Computed values

silicon (#227), Hf_Si at the 90° Shockley partial, Burgers vector 1/6⟨112⟩, line along ⟨110⟩, glide plane (111), core structure: glide set, with the double-period reconstruction, one defect per 15.4 Å of line by r2SCAN -> shortest interatomic distance to Hf at the core in charge state 0 2.51 Å, net atomic charge of Hf at the dislocation core from Löwdin population analysis, charge state 0 0.53 e, lowest-energy site to core center distance (q = 0) 1.5 Å, percentage excess in Voronoi volume, in the pristine core, at its preferred site in charge state 0 0.8 %
Hf interstitial in hydrogenated amorphous silicon nitride (a-SiN:H, 20 at.% H), in the +2 charge state, mean over the most stable site of each cell by r2SCAN (remark: this method missed its lab check; the glass is a bond-switching model) -> distance from Hf to its nearest neighbor 1.93 Å
added Hf atom in a-HfO2, in the +4 charge state, mean over the most stable site of each cell by r2SCAN (remark: this method missed its lab check; a learned potential made the glass) -> distance from Hf to its nearest neighbor 2.01 Å